According to HSE, a silicon interstitial defect in zinc-blende ZnS [F-43m, cubic] (remark: a lower state may be missing; the host's gap may be too narrow; this method missed its lab check) has a transition level above valence band (0/-1) of 2.95 eV and a transition level below conduction band (0/-1) of 0.42 eV. At the HISS level, the complex formed by an aluminum-on-silicon substitution and an oxygen-on-nitrogen substitution in beta-Si<sub>3</sub>N<sub>4</sub> [P6<sub>3</sub>/m, hexagonal] (N site, CN = 3 (Si), d<sub>avg</sub> = 1.73 Å, M = 1 μB (q = -1), 0 μB (q = -2)) (remark: one charge is never the lowest (negative U); the pair isn't bound at some charges; this method missed its lab check) shows a transition level above valence band (-1/-2) of 4.85 eV and a transition level below conduction band (-1/-2) of 1.77 eV. At the r²SCAN level, the complex formed by an arsenic-on-gallium antisite and a missing gallium atom in zinc-blende GaAs [F-43m, cubic] (total spin moment of 0 μB in the -1 charge state and 1 μB in the -2 charge state) (remark: this method missed its lab check) shows a transition level above valence band (-1/-2) of 0.94 eV and a transition level below conduction band (-1/-2) of 0.01 eV. According to DD-RSH-CAM, a bismuth-on-zinc substitution in sphalerite ZnSe (remark: spin-orbit coupling matters here, and is left out; a charge may not be stable; a lower state may be missing) has a transition level above valence band (+2/+1) of 0.30 eV and a transition level below conduction band (+2/+1) of 2.78 eV. According to r²SCAN+rVV10 with spin–orbit coupling, S adatom on freestanding monolayer 1T-PtSe<sub>2</sub> (remark: such values missed their lab check) has a transition level above valence band (0/-1) of 1.99 eV, a transition level below conduction band (0/-1) of -0.59 eV and a transition level relative to the vacuum level (0/-1) of -3.76 eV. According to HSE, the complex formed by a nitrogen-on-oxygen substitution and a nitrogen-on-oxygen substitution in m-HfO<sub>2</sub> (O sites with 3 Hf ligands, mean bond length 2.08 Å, and 3 Hf ligands, mean bond length 2.08 Å, net spin moment 1 μB when the charge is +3 and 2 μB when it is +2, metastable geometry at charge +2) (remark: it has rearranged away from the named sites) has a transition level above valence band (+3/+2) of 2.33 eV and a transition level below conduction band (+3/+2) of 3.39 eV. According to DD-r²SCAN, the complex formed by a phosphorus-on-silicon substitution and a tin-on-silicon substitution in alpha-quartz SiO<sub>2</sub> (total spin moment of 0 μB in the +1 charge state and 1 μB in the 0 charge state) has a transition level above valence band (+1/0) of 6.66 eV and a transition level below conduction band (+1/0) of 3.92 eV. At the r²SCAN level, C on O's site next to a vacancy of O in α-Al2O3 [R-3c] (net spin 0 μB at charge +2 and 1 μB at charge +1, in a metastable form at charge +2) (remark: this method missed its lab check) shows a transition level above valence band (+2/+1) of 1.69 eV and a transition level below conduction band (+2/+1) of 5.46 eV. At the r²SCAN level, the complex formed by an iron-on-gallium substitution and a hafnium-on-gallium substitution in β-Ga<sub>2</sub>O<sub>3</sub> (energetically preferred configuration in each charge state) (remark: not checked against measurements) shows a transition level above valence band (+1/0) of 2.60 eV, a pressure coefficient of the transition level's height above the valence band (+1/0) of 15 meV/GPa and a pressure coefficient of the transition level's depth below the conduction band (+1/0) of 30 meV/GPa. At the r²SCAN level, the complex formed by a magnesium-on-silicon substitution and a phosphorus-on-carbon substitution in 4H-SiC (energetically preferred configuration in each charge state) (remark: not checked against measurements) shows a transition level above valence band (0/-1) of 0.64 eV, a pressure coefficient of the transition level's height above the valence band (0/-1) of 3 meV/GPa and a pressure coefficient of the transition level's depth below the conduction band (0/-1) of 0 meV/GPa. According to r²SCAN with HSE06 band edges, a manganese-on-titanium substitution in tetragonal PbTiO<sub>3</sub> [P4mm, tetragonal] (remark: less sure for a partly filled d or f shell; the host's gap is unsure; this method missed its lab check) has a transition level above valence band (0/-1) of 1.43 eV, a transition level below conduction band (0/-1) of 1.63 eV, a transition level above valence band (-1/-2) of 1.79 eV and a transition level below conduction band (-1/-2) of 1.27 eV. According to HSE, a palladium-on-gallium substitution in zinc-blende GaP [F-43m, cubic] (energetically preferred configuration in each charge state) (remark: the spin is unsure; not checked against measurements) has a transition level above valence band (-1/-2) of 1.42 eV, a pressure coefficient of the transition level's height above the valence band (-1/-2) of 5 meV/GPa and a pressure coefficient of the transition level's depth below the conduction band (-1/-2) of -25 meV/GPa. According to r²SCAN with HSE06 band edges, a palladium interstitial defect in Al7 N8 Sc1 [Cm, monoclinic] (alloy with ordered site occupancies) (remark: a lower state may be missing; less sure for a partly filled d or f shell; an unsure finite-size correction; the carriers may be the host's own; a charge may not be stable; the host's gap may be too narrow) has a transition level above valence band (+4/+3) of 0.53 eV and a transition level below conduction band (+4/+3) of 4.81 eV. According to r²SCAN+rVV10 on r²SCAN geometries, an extra Ag atom in hydrogenated amorphous silicon nitride (SiN:H) with 20% H (mean over cells' lowest sites) (remark: not checked against measurements; the glass is a bond-switching model; the guest binds to a flaw of the glass in some cells; charge or spin leaves the guest in some cells; inside a band) has a transition level above valence band (+2/+1) of -0.38 eV. At the DD-r²SCAN level, the complex formed by a scandium-on-aluminum substitution and a missing aluminum atom in w-AlN (energetically preferred configuration in each charge state) (remark: not checked against measurements) shows a transition level above valence band (-2/-3) of 3.39 eV, a pressure coefficient of the transition level's height above the valence band (-2/-3) of 6 meV/GPa and a pressure coefficient of the transition level's depth below the conduction band (-2/-3) of 38 meV/GPa. At the r²SCAN with HSE06 band edges level, a palladium interstitial defect in Al7 B1 N8 [Cm, monoclinic] (alloy with ordered site occupancies) (remark: a lower state may be missing; less sure for a partly filled d or f shell; the host's gap may be too narrow) shows a transition level above valence band (+2/+1) of 0.91 eV, a transition level below conduction band (+2/+1) of 4.18 eV, a transition level above valence band (+1/0) of 1.68 eV and a transition level below conduction band (+1/0) of 3.41 eV. At the HSE level, a magnesium-on-molybdenum substitution in 2H-MoS<sub>2</sub> [P6<sub>3</sub>/mmc, hexagonal] shows a transition level above valence band (0/-1) of 0.18 eV. At the DD-RSH-CAM level, a scandium-on-zirconium substitution in Hf1 O4 Zr1 [P2<sub>1</sub>, monoclinic] (alloy with ordered site occupancies) (remark: less sure for a partly filled d or f shell; this method missed its lab check) shows a transition level above valence band (+1/-1) of 1.73 eV and a transition level below conduction band (+1/-1) of 4.99 eV. According to DD-RSH-CAM, a carbon-on-magnesium substitution in Cd1 Mg3 Te4 [P-43m, cubic] (alloy with ordered site occupancies) (remark: spin-orbit coupling matters here, and is left out) has a transition level above valence band (+2/+1) of 0.95 eV, a transition level below conduction band (+2/+1) of 2.41 eV, a transition level above valence band (+1/0) of 1.35 eV, a transition level below conduction band (+1/0) of 2.01 eV, a transition level above valence band (0/-1) of 2.39 eV and a transition level below conduction band (0/-1) of 0.97 eV. According to r²SCAN, the complex formed by a silicon-on-aluminum substitution and a missing oxygen atom in rhombohedral LaAlO<sub>3</sub> [R-3c, rhombohedral] (energetically preferred configuration in each charge state) (remark: the pair may not be bound; not checked against measurements) has a transition level above valence band (+2/+1) of 2.95 eV. At the HSE level, a copper interstitial defect in c-In<sub>2</sub>O<sub>3</sub> (remark: a lower state may be missing; less sure for a partly filled d or f shell; a charge may not be stable; the host's gap may be too narrow; this method missed its lab check) shows a transition level above valence band (+3/+2) of 0.05 eV. According to HSE, an aluminum interstitial defect in rhombohedral GeTe (remark: a lower state may be missing; the guest may have taken a host atom's site; spin-orbit coupling matters here, and is left out; this method missed its lab check) has a transition level above valence band (+1/-1) of 0.25 eV and a transition level below conduction band (+1/-1) of 0.47 eV. At the DD-r²SCAN level, a carbon-on-oxygen substitution in hexagonal La<sub>2</sub>O<sub>3</sub> (total spin moment of 0 μB in the +4 charge state and 1 μB in the +3 charge state, with a metastable structure in the +3 charge state) (remark: it has rearranged away from the named sites; one charge is never the lowest (negative U)) shows a transition level above valence band (+4/+3) of 3.70 eV and a transition level below conduction band (+4/+3) of 2.33 eV. According to r²SCAN, a sulfur substitutional in diamond (C) (total spin moment of 0 μB in the +2 charge state and 1 μB in the +1 charge state) (remark: this method missed its lab check) has a transition level above valence band (+2/+1) of 1.88 eV and a transition level below conduction band (+2/+1) of 2.47 eV. At the r²SCAN with HSE06 band edges level, O on P's site in InAl3P4 [P-43m] (an ordered alloy) (remark: the host's gap may be too narrow; this method missed its lab check) shows a transition level above valence band (+1/-1) of 1.48 eV and a transition level below conduction band (+1/-1) of 0.92 eV. According to dielectric-dependent range-separated hybrid r²SCAN, Si_Se point defect in suspended monolayer 1T-SnSe<sub>2</sub> (remark: the same atoms are lower as another defect; one charge is never the lowest in HSE06 (negative U); a charge is only barely stable; such values missed their lab check) has a transition level above valence band (0/-1) of 2.30 eV, a transition level below conduction band (0/-1) of 0.06 eV and a transition level relative to the vacuum level (0/-1) of -4.74 eV. At the DD-r²SCAN level, the complex formed by a selenium substitutional and a hydrogen interstitial defect in c-Si (energetically preferred configuration in each charge state) shows a transition level above valence band (+1/0) of 1.02 eV, a pressure coefficient of the transition level's height above the valence band (+1/0) of -5 meV/GPa and a pressure coefficient of the transition level's depth below the conduction band (+1/0) of -12 meV/GPa. According to G₀W₀@r²SCAN + r²SCAN+rVV10 relaxation energies, a nickel interstitial defect in Mg1 Se2 Zn1 [P-4m2, tetragonal] (alloy with ordered site occupancies) (remark: a lower state may be missing; less sure for a partly filled d or f shell; the host's gap may be too narrow; not converged with the cell's size; not checked against measurements) has a transition level above valence band (+1/0) of 2.33 eV. According to r²SCAN with HSE06 band edges, interstitial P in orthorhombic YF3 [Pnma] (remark: a lower state may be missing; the host's gap may be too narrow) has a transition level above valence band (+1/0) of 5.46 eV, a transition level below conduction band (+1/0) of 4.80 eV, a transition level above valence band (0/-1) of 6.17 eV, a transition level below conduction band (0/-1) of 4.09 eV, a transition level above valence band (-1/-3) of 7.43 eV and a transition level below conduction band (-1/-3) of 2.83 eV. At the DD-RSH-CAM level, a rhodium-on-barium substitution in tetragonal BaTiO<sub>3</sub> (remark: the perfect host is probably unstable at 0 K; less sure for a partly filled d or f shell) shows a transition level above valence band (0/-1) of 3.25 eV and a transition level below conduction band (0/-1) of 1.06 eV. According to r²SCAN+rVV10, paired Mn_W and O_Se substitutionals at adjacent sites in free-standing monolayer 2H-WSe<sub>2</sub> (remark: such values missed their lab check) has a transition level above valence band (+1/0) of 0.09 eV, a transition level below conduction band (+1/0) of 1.61 eV, a transition level relative to the vacuum level (+1/0) of -5.25 eV, a transition level above valence band (0/-1) of 1.19 eV, a transition level below conduction band (0/-1) of 0.51 eV and a transition level relative to the vacuum level (0/-1) of -4.15 eV. According to HSE, Zn on B's site beside an adatom of H in free-standing monolayer h-BN (remark: such values missed their lab check) has a transition level above valence band (+1/0) of -0.47 eV, a transition level relative to the vacuum level (+1/0) of -7.04 eV, a transition level above valence band (0/-1) of 4.23 eV, a transition level relative to the vacuum level (0/-1) of -2.34 eV, a transition level above valence band (-1/-2) of 6.18 eV and a transition level relative to the vacuum level (-1/-2) of -0.39 eV.